Simulation summary

orthorhombic ScTaW2C4 (scandium tantalum tungsten carbide) [Pmmn] by r2SCAN → bulk modulus 320 GPa
olivine-type Mg2SiS4 by r²SCAN+rVV10 → bulk modulus 62 GPa